DFT results

crystal; case; theory; remark; relative enthalpy at 298 K (vs. separated reactants) [kJ/mol]
the reactant complex of the gas-phase protolysis Sn(CH3)2F2 + HF → Sn(CH3)F3 + CH4; singlet; PW6B95-D3(BJ)//ωB97X-D3(BJ); not checked against measurements; -37.0
post-reaction adduct of the vapor-phase protonolysis Al(N(CH3)2)3 + HBr → Al(N(CH3)2)2Br + HN(CH3)2; singlet; PW6B95-D3(BJ)//ωB97X-D3(BJ); not checked against measurements; -206.2
the reactant complex of the gas-phase protolysis Zr(N(CH3)2)4 + N2H4 → Zr(N(CH3)2)3(NH2NH) + HN(CH3)2; singlet; r²SCAN-D4//ωB97X-D3(BJ); not checked against measurements; -50.9
reactant complex (RC) for the ligand-exchange reaction Ti(CH3)Cl3 + SiH3N(CH3)2 → Ti(N(CH3)2)(CH3)Cl2 + SiH3Cl in the gas phase; singlet; PBE0-D3(BJ)//ωB97X-D3(BJ); not checked against measurements; -39.0
precursor complex in the gas-phase ligand metathesis of Al(CH3)2Cl with SiH2I2 giving Al(CH3)ClI and SiH2ICH3; singlet; ωB97M-V//ωB97X-D3(BJ); not checked against measurements; -32.0
post-reaction complex of the gas-phase silylation Ti(CH3CH(CH3)O)4 + SiH4 → Ti(CH3CH(CH3)O)3(SiH3) + CH3CH(CH3)OH; singlet; r²SCAN-D4//ωB97X-D3(BJ); not checked against measurements; 105.4
precursor complex in the gas-phase ligand metathesis of WH(O)2Cl with AlH3 giving WH2(O)2 and AlH2Cl; singlet; ωB97M-V//ωB97X-D3(BJ); not checked against measurements; -114.1
pre-reactive complex for the protonolysis reaction W(NH2)3Cl2 + NH3 → W(NH2)4Cl + HCl in the gas phase; doublet; PBE0-D3(BJ)//ωB97X-D3(BJ); "not checked against measurements; strong spin-orbit coupling is left out"; -69.6